Computed values

Within r²SCAN+rVV10, triclinic C16H8Cl3Cu2N4S4Se4 (space group P-1, #2) is found to have a nearest-neighbour C–H distance of 1.08 Å, a nearest-neighbour C–N distance of 1.32 Å, a shortest C–C bond length of 1.34 Å, a nearest-neighbour C–S distance of 1.72 Å, a nearest-neighbour C–Se distance of 1.88 Å and a nearest-neighbour Cu–N distance of 1.95 Å. MnNb4S8 (space group P63/mmc) was studied in DFT (r2SCAN), where its Mn 3d contribution to N(E_F) in states per eV per Mn atom equals 0.21, its Nb 4d contribution to N(E_F) in states per eV per Nb atom equals 0.87 and its S 3p contribution to N(E_F) in states per eV per S atom equals 0.14. tetragonal CaScHfPt2 (space group I-4m2, #119) was studied in DFT (r2SCAN), where its σ_abs/V for a small spherical nanoparticle in water at λ = 400–700 nm equals 21 μm²/μm³ and its σ_abs/V for a small spherical nanoparticle in water at λ = 700–1350 nm equals 8.1 μm²/μm³. orthorhombic FePtO4 (space group Cmmm, #65) was studied in r²SCAN+U, where its shear elastic modulus equals 83.7 GPa, its tensile modulus equals 220 GPa, its Poisson's ratio ν equals 0.32, its density ρ equals 8.13 g/cm^3, its inverse volume compressibility equals 193 GPa and its A_U equals 3.4. Within r²SCAN+rVV10, triclinic BiClF8 (space group P-1, #2) is found to have a nearest-neighbour Cl–F distance of 1.59 Å and a nearest-neighbour Bi–F distance of 1.98 Å. Within DFT (r2SCAN), monoclinic K3Ho2YO6 (space group C2/m, #12) is found to have a conduction-band effective mass at 2° from the normal to the (001) plane of 0.67 m_e and an effective mass of electrons in the plane perpendicular to that direction of 0.68 m_e. Within hybrid DFT (HSE06), Rh2TiTe3 (space group P21/m) is found to have a calculated bandgap energy of 0.00 eV. hexagonal BaRh6Bi4 (space group P-6m2, #187) was studied in DFT (r2SCAN), where its σ_abs/V for a small spherical nanoparticle in water at λ = 400–700 nm equals 16 μm²/μm³ and its σ_abs/V for a small spherical nanoparticle in water at λ = 700–1350 nm equals 4.6 μm²/μm³. monoclinic Na3Ni2FeO6 (space group C2/m, #12) was studied in hybrid DFT (HSE06), where its calculated min. direct gap equals 2.22 eV. Within r²SCAN+rVV10, monoclinic ICl (space group P2_1/c, #14) is found to have a nearest-neighbour I–Cl distance of 2.41 Å. Within DFT (r2SCAN), tetragonal Ca4ZnO5 (space group I4, #79) is found to have a bulk modulus B of 117 GPa. triclinic La4Co3MnO12 (space group P-1, #2) was studied in r²SCAN+U, where its n-type DOS effective mass equals 2.3 m_e, its effective conduction band density of states (300 K) equals 8.5e+19 cm^-3, its separation between the lowest conduction band and the next one of the same spin equals 0.10 eV, its separation between the spin-up and spin-down conduction band minima equals 1.03 eV, its hole effective mass m_h* equals 0.49 m_e and its m*_DOS,h equals 0.69 m_e. orthorhombic Hf4PdC2 (space group Cmcm, #63) was studied in DFT (r2SCAN), where its reflectivity at 450 nm equals 39 %, its reflectivity at 550 nm equals 43 %, its reflectivity at 633 nm equals 49 % and its reflectivity at 650 nm equals 51 %. orthorhombic Ca2Zn5Al3 (space group Ibam, #72) was studied in DFT (r2SCAN), where its real part ε_1 of the complex permittivity for 633 nm light equals -5.1 and its imaginary dielectric function ε_2(633 nm) equals 14. SrBi (space group P4/mmm) was studied in r²SCAN+rVV10, where its calculated band gap with SOC equals 0.00 eV. orthorhombic YPtSn4 (space group Cmcm, #63) was studied in DFT (r2SCAN), where its real part ε_1 of the complex permittivity for 633 nm light equals -6.7 and its imaginary dielectric function ε_2(633 nm) equals 29.